Compound  Space group  System  Functional  PBE energy relative to the mixture of competing phases [meV per atom]
LaCuC  P4₂/mmc  compare: mixture  PBE against the same mixture  152
Bi2GeTe4  R-3m  compare: mixture  PBE against the same mixture  5